- H/Si(110) at a coverage of one H on every top-layer Si atom, etch step (*Si)(*SiH)2SiH + MeOH(g) → (*Si)(*SiH)2Si(OCH3) + H2(g) (MeOH replacing H), cell area 1.25 nm²: RPBE//r²SCAN+rVV10 (remark: not checked against measurements) pre-reaction adsorption energy (negative = favorable) 0.11 eV, energy of reaction for infinitely separated reactants and products -0.32 eV, reaction energy from separated reactants to adsorbed products -0.32 eV, desorption energy E_des of the volatile product 0.00 eV
- SiO2(0001) (α-quartz, 9.7 geminal SiOH/nm²), etch step (*O)2Si(OH)2 + H2O(g) → (*O)Si(OH)3 + *OH (H2O breaking the Si-O back bond, with a neighbouring group of the surface as the proton's relay), cell area 1.44 nm²: RPBE//r²SCAN+rVV10 (remark: not checked against measurements) pre-reaction adsorption energy (negative = favorable) -0.23 eV, product energy minus the sum of the isolated reactant energies 1.36 eV, relative energy of the product at the best site found (separated reactants as zero) 0.50 eV
- clean, fully strained Si0.5Ge0.5(001)-2×1, lattice-matched in plane to Si (strain −2.0%), reaction SiH3CH3(g) → SiH2CH3* + H* (dissociative adsorption) at the two atoms of one dimer (bare Ge and bare Ge), 2.36 nm² supercell: RPBE//r²SCAN+rVV10 (remark: not checked against measurements; one random arrangement of the alloy) adsorption energy prior to reaction, negative for binding 0.17 eV, reaction energy with the separated reactants as the zero of energy, to the product -0.77 eV
- H/Ge(111) at a coverage of one H on every top-layer Ge atom, etch step (*Ge)GeHCl2 + HF(g) → *GeH + GeHCl2F(g) (HF breaking the last Ge-Ge back bond), cell area 1.25 nm²: RPBE//r²SCAN+rVV10 (remark: not checked against measurements) pre-reaction adsorption energy (negative = favorable) -0.05 eV, energy of reaction for infinitely separated reactants and products -0.19 eV, reaction energy from separated reactants to adsorbed products 0.10 eV, desorption energy E_des of the volatile product -0.29 eV